Calculated properties

Within r2SCAN+U, LiLa<sub>4</sub>Mn<sub>3</sub>O<sub>12</sub> in P-1 is found to have a nearest neighbours (Mn–O) of 1.86 Å, a nearest neighbours (Li–O) of 2.02 Å and a nearest neighbours (La–O) of 2.41 Å.